DFT results

r²SCAN run on Zn2V2O7 (space group P-1) finished: density = 4.33 g/cm³, energy above competing phases = 52 meV/atom, cohesive energy = 5.12 eV/atom
r²SCAN run on monoclinic TaV2C2 (tantalum vanadium carbide) (space group C2/m, No. 12) finished: density = 9.15 g/cm³, energy above competing phases = 33 meV/atom, cohesive energy = 7.13 eV/atom, states at Fermi level = 0.44 per eV per atom
r²SCAN run on orthorhombic intermetallic SrMg3In (space group Immm, No. 71), no spin finished: density = 3.39 g/cm³, cohesive energy = 2.09 eV/atom, states at Fermi level = 0.59 per eV per atom
r²SCAN run on Cu2HfO3 (space group P4/nmm) finished: density = 7.37 g/cm³, energy above competing phases = 283 meV/atom, cohesive energy = 5.65 eV/atom
r²SCAN run on Be6P3N (space group Ia-3) finished: density = 2.35 g/cm³, energy above competing phases = 204 meV/atom, cohesive energy = 4.12 eV/atom
r²SCAN run on tetragonal YAl3N4 (yttrium aluminum nitride) (space group I-42m, No. 121) finished: density = 3.89 g/cm³, energy above competing phases = 237 meV/atom, cohesive energy = 5.73 eV/atom
r²SCAN run on tetragonal KAl5P4Te2 (space group I-4m2, No. 119) finished: density = 3.15 g/cm³, cohesive energy = 3.85 eV/atom
r²SCAN run on B2 MgAu finished: density = 10.50 g/cm³, energy above competing phases = -52 meV/atom, cohesive energy = 3.18 eV/atom, states at Fermi level = 0.27 per eV per atom
r2SCAN+U run on triclinic V2B2O5 (space group P-1, No. 2) finished: density = 3.72 g/cm³, energy above competing phases = 25 meV/atom
r2SCAN+U run on tetragonal Cs2KNiF6 (cesium potassium nickel fluoride) (space group I4/mmm, No. 139) finished: density = 4.46 g/cm³, energy above competing phases = -26 meV/atom
r2SCAN+rVV10 run on monoclinic intermetallic CaSn2 (space group C2/m, No. 12) finished: density = 5.75 g/cm³, energy above competing phases = 98 meV/atom, cohesive energy = 3.49 eV/atom, states at Fermi level = 0.42 per eV per atom
r²SCAN run on YAlO3 (space group Pnma) finished: density = 5.35 g/cm³, energy above competing phases = -2 meV/atom, cohesive energy = 6.88 eV/atom [lab value: density 5.37 g/cm³ (298 K, Ce-activated)]
r²SCAN run on orthorhombic Cs3LiGe4 (cesium lithium germanide) (space group Pnma, No. 62) finished: density = 4.05 g/cm³, energy above competing phases = -26 meV/atom, cohesive energy = 2.73 eV/atom
r²SCAN run on orthorhombic Ta3C (tantalum carbide) (space group Immm, No. 71) finished: density = 15.16 g/cm³, energy above competing phases = 187 meV/atom, cohesive energy = 8.21 eV/atom, states at Fermi level = 0.49 per eV per atom
r²SCAN run on tetragonal intermetallic Mg3W5Ag2 (space group P4/nmm, No. 129) finished: density = 11.59 g/cm³, energy above competing phases = 37 meV/atom, cohesive energy = 5.12 eV/atom, states at Fermi level = 0.36 per eV per atom
r²SCAN run on monoclinic YNiRuIrPdZn (space group Cm, No. 8) finished: density = 11.04 g/cm³, energy above competing phases = 70 meV/atom, cohesive energy = 5.10 eV/atom, states at Fermi level = 0.56 per eV per atom
r2SCAN+U run on MnFe2O4 (space group Imma) finished: density = 4.99 g/cm³, energy above competing phases = 30 meV/atom [lab value: MnFe2O4 (jacobsite, Fd-3m): density 5.1 g/cm³]
r²SCAN run on cubic intermetallic V6InSn (space group Pm-3, No. 200) finished: density = 7.01 g/cm³, energy above competing phases = 26 meV/atom, cohesive energy = 4.28 eV/atom, states at Fermi level = 0.86 per eV per atom
r2SCAN+rVV10 run on hexagonal Ta2Te5 (tantalum telluride) (space group P63/mmc, No. 194) finished: density = 8.23 g/cm³, energy above competing phases = 176 meV/atom, cohesive energy = 4.38 eV/atom, states at Fermi level = 0.71 per eV per atom
r2SCAN+rVV10 run on orthorhombic NiFeAl2S5 (nickel iron aluminum sulfide) (space group P2221, No. 17) finished: density = 3.62 g/cm³, energy above competing phases = 34 meV/atom, cohesive energy = 4.53 eV/atom, states at Fermi level = 0.19 per eV per atom
r2SCAN+U run on MgNiFe2O6 (space group P-3m1) finished: density = 4.73 g/cm³
r²SCAN run on ZrW2B6 (space group R-3m) finished: density = 10.20 g/cm³, cohesive energy = 7.08 eV/atom, states at Fermi level = 0.26 per eV per atom
r2SCAN+rVV10 run on trigonal NbAl4C4 (niobium aluminum carbide) (space group P-3m1, No. 164), no spin finished: density = 4.07 g/cm³, cohesive energy = 6.09 eV/atom, states at Fermi level = 0.194 per eV per atom
r2SCAN+U run on tetragonal Cr2TiO6 (chromium titanium oxide) (space group P42/mnm, No. 136) finished: density = 4.66 g/cm³, energy above competing phases = 51 meV/atom, states at Fermi level = 0.19 per eV per atom
r²SCAN run on monoclinic CaAgSe2 (calcium silver selenide) (space group Cm, No. 8) finished: density = 4.97 g/cm³, energy above competing phases = 31 meV/atom, cohesive energy = 3.69 eV/atom, states at Fermi level = 0.16 per eV per atom
r²SCAN run on triclinic In2Sn3Si2 (indium tin silicide) (space group P1, No. 1) finished: density = 5.28 g/cm³, energy above competing phases = 64 meV/atom, cohesive energy = 3.35 eV/atom, states at Fermi level = 0.21 per eV per atom
r²SCAN run on monoclinic Al2Si2O7 (space group C2/m, No. 12) finished: density = 3.43 g/cm³, energy above competing phases = 81 meV/atom, cohesive energy = 6.38 eV/atom [lab value: Al2Si2O7 (metakaolinite): density 2.6 g/cm³ (298 K)]
r2SCAN+rVV10 run on Sc2SnS4 (space group P2/m) finished: density = 3.51 g/cm³, cohesive energy = 5.13 eV/atom
r2SCAN+rVV10 run on triclinic Cu2Pd3Te4 (copper palladium telluride) (space group P1, No. 1) finished: density = 7.98 g/cm³, energy above competing phases = 108 meV/atom, cohesive energy = 3.69 eV/atom, states at Fermi level = 0.45 per eV per atom
r²SCAN run on CrB-type MnB finished: density = 6.54 g/cm³, energy above competing phases = 11 meV/atom, cohesive energy = 5.17 eV/atom, states at Fermi level = 0.31 per eV per atom [lab value: MnB (Pnma): density 6.2 g/cm³ (288 K)]
r²SCAN run on tetragonal intermetallic HfCrSn2 (space group P4/nmm, No. 129), no spin finished: density = 9.94 g/cm³, cohesive energy = 3.97 eV/atom, states at Fermi level = 0.852 per eV per atom
r²SCAN run on orthorhombic intermetallic Zr4PtGa3 (space group Imm2, No. 44) finished: density = 8.27 g/cm³, energy above competing phases = 44 meV/atom, cohesive energy = 5.42 eV/atom, states at Fermi level = 0.63 per eV per atom